formula; symmetry; case; method; remark; result; experiment
tetragonal TaRhAuZn; #119; -; PET-OMat-S (machine-learned potential); -; "elastic tensor component C44 49.58 GPa; Voigt-Reuss-Hill Poisson ratio ν_VRH 0.391"; -
tetragonal Fe₇Pb; #139; -; SCAN+rVV10; -; calculated electronic band gap 0.00 eV; -
monoclinic PbCd₃S₄; #9; -; PBEsol; -; heat of formation -0.53 eV per atom; -
tetragonal PbHgSTe; #119; -; r2SCAN; -; volume 27.9 Å^3/atom; -
tetragonal Mg₂BiI; #123; -; LDA; -; "electronic density of states near the Fermi level (within about 0.2 eV) 0.331 states/eV per atom; Fermi velocity averaged over the Fermi surface 5.460 10⁵ m/s"; -
Rb2MgBr2Cl2; I4/mmm; -; PBEsol; -; θD^el 182.3 K; -
monoclinic Nb₂Mo₅; #12; -; optB88-vdW; -; electronic density of states near the Fermi level (within about 0.2 eV) 0.529 states/eV per atom; -
triclinic Y₃In₃Se₂S₄; #1; -; HSE06; -; calculated lowest direct band-gap energy E_dir 1.555 eV; -
N-Nb₂O₅; -; +2% biaxial strain in (001), no Poisson relaxation; HISS; -; "calculated lowest direct band-gap energy E_dir 4.259 eV; directionally averaged hole effective mass (harmonic mean) 8.859 mₑ; energy relative to the unstrained structure 16.29 meV/atom; mean in-plane stress (negative in compression) 8.906 GPa"; unstrained Nb2O5 (orthorhombic, Pbam): band gap = 3.5 eV
monoclinic Co₃PtGe₄; #12; fixed Co₃NiGe₄ cell; r2SCAN; -; "mean nearest-neighbour distance 2.367 Å; mean Pt-site bond distance (CN = 10) 2.544 Å"; -
tetragonal TiMnAg₆; #123; -; r2SCAN; -; "electronic density of states near the Fermi level (within about 0.2 eV) 0.629 states/eV per atom; spin polarization near EF 21.27 %; highest spin moment of any atom 4.364 μ_B"; -
TaNi2B4; Immm; -; SevenNet-0 (machine-learned potential); -; lowest zone-center optical phonon frequency (negative if imaginary) 67.89 cm^-1; -
monoclinic MnPtSe₄; #12; -; PBEsol; -; magnetic moment 0.48 μB per atom; -
hexagonal Cs₆AgAuO₂; #187; -; r2SCAN; -; volume 39.3 Å^3/atom; -
TiRhAgSn; F-43m; -; PET-MAD-S 1.6 (machine-learned potential); -; volume 16.7 Å^3/atom; -
trigonal ordered In₀.₅Al₀.₅As; #156; -; GFN1-xTB (tight binding); -; volume 24.4 Å^3/atom; -
trigonal In₃LaAs₂; #164; -; r2SCAN; -; heat of formation -0.43 eV per atom; -
CuAu-ordered GaP₀.₅As₀.₅; #115; -; HSE06@PBE; -; calculated lowest direct band-gap energy E_dir 1.928 eV; GaP0.5As0.5 (alloy, F-43m): smallest direct gap = 2.04 eV (polycrystal, 1e+17 carriers per cm³, 300 K, electroreflectance)
trigonal RbNaRhF₆; #149; -; vdW-DF2; -; calculated electronic band gap 0.00 eV; -
monoclinic TiTaO₄; #14; -; r2SCAN; -; volume 11.2 Å^3/atom; -
orthorhombic Sc₂TiO₅; #63; +2.4% biaxial strain parallel to (001); MACE-MPA-0 (machine-learned potential); -; "energy relative to the unstrained structure 14.16 meV/atom; mean in-plane stress (negative in compression) 7.075 GPa"; -
tetragonal LiSr₂AuO₄; #123; -; evGW@r2SCAN; -; calculated electronic band gap 3.40 eV; -
orthorhombic C₃H₅Br₅NNb; #33; -; rVV10; -; calculated electronic band gap 1.59 eV; -
rhombohedral MnNbO₃; #167; -; LDA; doubtful: it includes the strain energy of another functional's geometry; heat of formation -2.21 eV per atom; -